PBEsol predicts that CoPdNi2Si8 (Cm) (-0.8% biaxial strain in the (001) plane) has an atomic volume of 13.4 Å^3/atom.
PBE gives Al5As3Sb2 (Imm2) a volumetric mass density of 3.843 g/cc, an avg. NN distance r_NN of 2.522 angstrom, a cell length a of 4.197 angstrom, a cell length b of 21.02 angstrom, a lattice constant c of 5.908 angstrom and a ⟨d_NN⟩ (Al site, 4-fold coordination) of 2.571 angstrom.
r2SCAN predicts that Al2YbYO6 (P-3m1) (+3.6% shear, axes [1-100] and [0001]) (remark: 4f levels left out) has a harmonic average of the effective mass of holes over crystal directions of 1.181 m_0.
MACE-MPA-0 (machine-learned potential) gives barium iron niobate (Ba2FeNbO6) (P4/mmm) (remark: not the ground state) an elastic constant C44 of 82.09 GPa, a Poisson's ratio ν_H in the Hill approximation of 0.264, a speed of sound (longitudinal, polycrystalline) of 6.258 km/s, a polycrystalline transverse sound velocity of 3.546 km/s and a θ_D^el of 487.3 K.
PBE gives Pt2Ni4Si3 (Amm2) ([010] axis strained uniaxially by +0.5%) an atomic volume of 12.8 Å^3/atom.
LDA predicts that Cd6Se5Te (R3) ([0001] axis strained uniaxially by +2%) has an atomic volume of 28.4 Å^3/atom.
PBEsol gives TiSnSr2O6 (P4/mmm) a calculated E_gap of 1.85 eV.
PW91 predicts that HfTi2NbN4 (P2/m) has an atomic volume of 10.5 Å^3/atom.
PBE+D3(BJ) gives Zr4SSe6Te (P3m1) (-0.5% (0001) biaxial strain) a calculated E_gap of 0.00 eV.
PBE predicts that Ruddlesden–Popper Nb2SrLi2O7 (I4/mmm) (+1% (001) biaxial strain) has a harmonic average of the effective mass of holes over crystal directions of 1.818 m_0, a ΔE vs. the undeformed cell of 2.323 meV per atom and an average of the two in-plane principal stresses (tension taken as positive) of 3.035 GPa.
r2SCAN gives Re3Al (Cmcm) a volumetric mass density of 16.57 g/cc, an avg. NN distance r_NN of 2.613 angstrom, a cell length a of 2.817 angstrom, a cell length b of 11.00 angstrom, a lattice constant c of 7.577 angstrom and a ⟨d_NN⟩ (Al site, 6-fold coordination) of 2.623 angstrom.
PBE+SOC predicts that Al2LuYO6 (I-42m) (at 15 gigapascals) has an atomic volume of 9.5 Å^3/atom.